## β-Si3N4(0001) with 6.0 × 10¹⁴ cm⁻² OH and 6.0 × 10¹⁴ cm⁻² NH, reaction O-[C3H9Si]* + HfCl4 → O-HfCl3* + [C3H9Si]Cl at a full inhibitor layer of (dimethylamino)trimethylsilane (bound by SiMe3(NMe2) + H* → SiC3H9* + C2H7N; 2.0 per nm²), 1.50 nm² surface unit cell, gas-phase pressure of 10 Pa
transition-state theory on optB88-vdW//r2SCAN+rVV10 results
remark: not checked against measurements; the slab has a lower form; with estimated vibrations
log10 of the first-order rate constant for reaction of the adsorbed species, in s⁻¹, at 250 °C: -6.7

## clean (110) facet of Mo, reaction [C2H5O]* + Ru(tmm)(CO)3 → [C2H5O]Ru(tmm)(CO)2* + CO (Ru(tmm)(CO)3 = tricarbonyl(trimethylenemethane)ruthenium) at a full inhibitor layer of ethanol (bound by EtOH → C2H5O* + ½ H2; 5.9 per nm²), 1.54 nm² surface unit cell, gas-phase pressure of 10 Pa
transition-state theory on rev-vdW-DF2//r2SCAN+rVV10 results
remark: not checked against measurements; from a constrained structure, not a true saddle; with estimated vibrations
log10 of the first-order rate constant for reaction of the adsorbed species, in s⁻¹, at 250 °C: -17.4

## dehydrated amorphous SiO2 with 1.4 free OH groups per nm² and strained, exposed Si atoms, reaction SiH4 → SiH3* + H*, 1.45 nm² surface unit cell, gas-phase pressure of 10 Pa
transition-state theory on optB88-vdW//r2SCAN+rVV10 results
remark: r2SCAN+rVV10 missed its lab check on sticking probabilities; one patch of a glass that a learned potential made; the slab has a lower form; with estimated vibrations
log10 of the first-order rate constant for reaction of the adsorbed species, in s⁻¹, at 250 °C: 6.5

## amorphous Al2O3 with 7.2 OH per nm², reaction AlMe3 → AlMe2* + Me* (AlMe3 = trimethylaluminium) at a full inhibitor layer of bis(dimethylamino)dimethylsilane (bound by SiMe2(NMe2)2 + H* → SiC4H12N* + C2H7N; 1.8 per nm²), 1.11 nm² cell, gas at 10 Pa
transition-state theory on ωB97M-V//r2SCAN+rVV10 results
remark: not checked against measurements; from a constrained structure, not a true saddle; one patch of a glass that a learned potential made; the slab has a lower form; the true top may be higher; with estimated vibrations
log10 of the first-order rate constant for reaction of the adsorbed species, in s⁻¹, at 250 °C: -1.2